α-quartz silicon(IV) oxide, complex formed by Si-site Mg and Si-site As, charge -1, atom: O with 1 As at 1.62 Å and 1 Mg at 1.99 Å, 1.6 Å from the defect by r²SCAN → Bader charge of O (ground state) -1.15 e, change in the Bader charge of O (from the perfect crystal) 0.47 e
alpha-Al2O3 [R-3c], Sn on Al's site, charge +1, atom: O with 3 Al at 1.85 to 2.02 Å and 1 Sn at 1.97 Å, 2.0 Å from the defect by r²SCAN → Bader charge of O (ground state) -1.53 e, change in the Bader charge of O (from the perfect crystal) 0.14 e
surface-hydroxylated m-HfO$_{2}$($\bar{1}$11) (2.3 OH_t and 2.3 OH_br per nm²), surface O atom (bonded to 2 Hf, and to Hf of the adsorbate; 0.6 Å below the adsorbate-free surface's top heavy atom) beside the adsorbed product of the step (O)2Hf(NMe2)2* + H2O → (O)2Hf(NMe2)(OH)* + HNMe2 (earlier: Hf(NMe2)4 binds at O-H and loses NMe2 as HNMe2, then the grafted group loses NMe2 as HNMe2 to another O-H), surface concentration Γ = 0.76 nm⁻² by r2SCAN on r2SCAN+rVV10 geometries (remark: the product may have lower forms) → Bader charge of O (ground state) -1.28 e, Bader charge of O (with the core hole, counting its charge) -0.77 e